Be2Pr2GeO7 (space group P-421m), (100) surface, 3.8 Å film; DFT-PBEsol (remark: not the ground state); maximum atom-resolved spin moment 1.831 μ_B
La4H8BrCl3 (space group Pm); r2SCANh; theoretical band gap 3.29 eV
tetragonal BaP<sub>2</sub>RhTi (space group No. 119); BEEF-vdW (remark: doubtful: it includes the strain energy of another functional's geometry); formation energy from the elements -1.07 eV atom⁻¹
tetragonal Co<sub>2</sub>Si<sub>2</sub>Zr (space group No. 139), Na dopant on a Zr site, 1 in 5; optPBE-vdW; DOS near E<sub>F</sub> (about ±0.4 eV) 0.573 states/eV per atom
trigonal Cs<sub>2</sub>FeH<sub>6</sub>Na (space group No. 164), (11-20) facet, 6.2 Å film; HSEsol; maximum atom-resolved spin moment 0.932 μ_B
tetragonal HgMg<sub>4</sub>SeTe<sub>4</sub> (space group No. 82); TASK; theoretical band gap 3.07 eV
MnAl (space group Pmma); DFT-r2SCAN; total magnetic moment per atom 1.39 μ_B/atom
tetragonal GeNbTi (space group No. 139), (100) facet, 11.2 Å film; DFT-PBEsol; surface energy per unit area 2.34 J/m²
tetragonal Se<sub>2</sub>Si (space group No. 115), 2D sheet, 2 layers; SCAN+rVV10; m<sub>h</sub>* (harmonic average over directions) 0.523 m_0
triclinic Al<sub>7</sub>CoNi<sub>3</sub>Rh<sub>3</sub> (space group No. 1), neutral Ni-on-Al antisite (site 4 of 7), 28-atom cell; DFT-r2SCAN; average displacement of first-nearest-neighbor atoms away from the defect site -0.013 Å; largest host-atom relaxation distance 0.066 Å
Ag4Al3 (space group I4mm), Pb substituting for Al (site 1 of 3), 1 in 15; DFT-r2SCAN; DOS near E<sub>F</sub> (about ±0.4 eV) 0.324 states/eV per atom
monoclinic C<sub>4</sub>GeSi<sub>4</sub>Sn (space group No. 8); DFT-PBEsol; DOS near E<sub>F</sub> (about ±0.4 eV) 0.108 states/eV per atom
Zn4Al3 (space group P63/m); DFT-PBEsol; theoretical band gap 0.00 eV
orthorhombic CdO<sub>3</sub>Sn (space group No. 62), (100) facet, 11.2 Å film; DFT (LDA); ionization energy 6.64 eV
Fe4Pt2Pd2Ni (space group C2/m), (100) surface, 16.1 Å film; DFT-HSE06; total magnetic moment per atom 1.73 μ_B/atom
monoclinic FFeO<sub>3</sub>Te (space group No. 14), (001) facet, 6.2 Å film; DFT-PBEsol (remark: not the ground state); maximum atom-resolved spin moment 3.644 μ_B
rhombohedral GeN<sub>2</sub>Zn (space group No. 160), (11-20) facet, 4.8 Å film; DFT-HSE06; theoretical band gap 1.60 eV; vs experimental value: bulk GeN2Zn (Pna21): band gap 3.2 eV
rhombohedral AlCTi<sub>3</sub> (space group No. 166), In dopant on an Al site, 1 in 7; DFT-r2SCAN; DOS near E<sub>F</sub> (about ±0.4 eV) 0.652 states/eV per atom
monoclinic NbNiSi<sub>2</sub>Zr (space group No. 12); DFT-r2SCAN; a-axis length 9.907 Å; b 3.686 Å; lattice constant c 9.298 Å; density 6.603 g/cm3; average nearest-neighbor distance ⟨d<sub>NN</sub>⟩ 2.437 Å; angle between the a and c axes of the conventional cell 117.6 °
orthorhombic Na<sub>2</sub>PtS<sub>2</sub> (space group No. 71), (010) facet, 16.5 Å film; HISS+SOC (remark: doubtful: it includes the strain energy of another functional's geometry); surface energy per unit area 0.52 J/m²
tetragonal Pd<sub>2</sub>Pt<sub>5</sub>Zn (space group No. 139); DFT (LDA); DOS near E<sub>F</sub> (about ±0.4 eV) 0.987 states/eV per atom
HfFeIrGa (space group F-43m), (110) surface, 8.7 Å film; DFT-HSE06; total magnetic moment per atom 0.60 μ_B/atom
Hg2OS (space group I-42d); TPSS (remark: doubtful: it includes the strain energy of another functional's geometry); formation energy from the elements -0.11 eV atom⁻¹
triclinic Ag<sub>3</sub>K<sub>4</sub>LiS<sub>8</sub>Ti<sub>2</sub> (space group No. 1); DFT-PBEsol (remark: doubtful: the gap is so narrow that the bands may be inverted); m<sub>h</sub>* (harmonic average over directions) 1.069 m_0
Al<sub>5</sub>Ni<sub>2</sub>, (001) surface slab, about 10 Å thick, with Ti for the outermost Al; BEEF-vdW; DOS near E<sub>F</sub> (about ±0.2 eV) 0.595 states/eV per atom
Mg3Au2Ag2 (space group R-3m), (0001) surface, 6.7 Å film; PET-MAD-S 1.6 (machine-learned potential); surface energy per unit area 1.01 J/m²
monoclinic Al<sub>8</sub>CdMn<sub>3</sub>Si (space group No. 8), far pair; mBEEF (remark: doubtful: the moment doesn't fit the electron count, so bands are partly filled on this k-mesh); net spin magnetisation per cell 10.61 μ_B; maximum atom-resolved spin moment 2.148 μ_B
monoclinic Ag<sub>2</sub>Pd<sub>5</sub> (space group No. 15); HISS; theoretical band gap 0.00 eV
monoclinic Al<sub>8</sub>CaNi<sub>4</sub> (space group No. 12), neutral vacancy on the Al sublattice (10-fold site), 26-atom cell, from the pure elements; r2SCAN+rVV10; formation energy E<sub>f</sub> 2.33 eV
trigonal H<sub>6</sub>Na<sub>2</sub>O<sub>6</sub>Pt (space group No. 147); vdW-DF-cx; formation energy from the elements -1.23 eV atom⁻¹
delafossite AgAlO2 (space group R-3m), V substituting for Ag, 1 in 7; DFT-PBEsol (remark: doubtful: the moment doesn't fit the electron count, so bands are partly filled on this k-mesh); net spin magnetisation per cell 3.525 μ_B; maximum atom-resolved spin moment 2.476 μ_B
trigonal MgSSe<sub>3</sub>Zn<sub>3</sub> (space group No. 156); DFT-r2SCAN; V/N 22.8 A^3/atom